Compound  Symmetry  Case  Functional  Solution energy of Mg [eV]  Mg dissolution enthalpy under solute-saturated conditions [eV]  Volume change per Mg solute atom [Å3]
HfTi2N4  Cmcm  dilute Mg solute  r2SCAN meta-GGA  0.18  2.53  2.5